{"formula": "Pb3S8Sn", "sg": "R-3, #148", "xc": "PBEsol", "remark": "doubtful: the cell and its end members may not have kept one structure", "energy of mixing from PbS2 and SnS2 in the Pa-3 structure [meV/atom]": -0.788}